MACE-MPA-0 (machine-learned potential) predicts that neutral antisite Zn on the Mg sublattice (Zn_Mg) (site 2 of 2) in ZnCd3Mg2Te6 in Cm (relative to the pure elements, supercell of 36 atoms) has a formation energy of 0.88 eV.
HSE06+D3 predicts that a sheet of ZrSSe in Pmn21 (5 layers thick) (remark: doubtful) has an electron affinity of 5.05 eV.
r2SCAN gives a neutral Pt vacancy (V_Pt) (7-fold site) in PdPt8CaSr2 in C2/m (36-atom supercell) a density of states within about 0.4 eV of the Fermi level of 0.572 states/eV per atom.
MACE-MPA-0 (machine-learned potential) predicts that RhMo2V3 in P4/mmm has a bulk modulus of 252 GPa.
HISS gives the (0 1 0) face of double perovskite NbLa2LiO6 (8.6 Å slab) an electron affinity of 1.48 eV.
HSE06 predicts that the (11-20) face of SrNa2O2 in P-3m1 (7.5 Å slab) has an ionization potential of 4.30 eV.
HSE06 predicts that Cd2Ag3CuSi2S4Te4 in C2 has a density of 5.210 g/cm³, a mean distance to the nearest neighbour of 2.397 Å, a lattice constant a of 8.588 Å, a lattice constant b of 11.73 Å, a lattice constant c of 8.270 Å and a β of the conventional cell of 90.72 °.
MACE-MPA-0+D3(BJ) (machine-learned potential) gives a neutral Se vacancy (V_Se) (site 2 of 5) in ordered HfS0.5Se1.25Te0.25 in Pm (relative to the pure elements, supercell of 48 atoms) a formation energy of 3.07 eV.